First-principles data

orthorhombic PdCrAs (Pnma) was studied in HSE06 (remark: doubtful: it includes the strain energy of another functional's geometry), where its E_f equals -0.47 eV atom⁻¹.